Simulation summary

compound & case & functional & remark & relative energy of the final state (zero: separated neutral dangling bond and HF gas molecule) [eV] \\
\hline
Si₂Ge≡Ge• centre near the SiO$_{2}$/relaxed Si$_{0.75}$Ge$_{0.25}$(001) interface & 0.9 Å into the Si0.75Ge0.25 from interface 1, total charge 0, reaction: Ge• + HF → Ge-F + H & HSE06 & one path at one site in one model; the released atom ends up bonded, not free; the products have a lower arrangement; not checked against measurements & 0.50 \\
C adatom dangling bond above a second-layer C, backed by three Si, near the SiO$_{2}$/4H-SiC interface on the polar faces & 0.5 Å into the amorphous SiO2 from interface 1, the Si face, (0001), of 4H-SiC against SiO2, total charge 0, reaction: C• + HF → C-F + H & HISS & one path at one site in one model; the released atom ends up bonded, not free; an end point may not be fully relaxed; not checked against measurements & -0.74 \\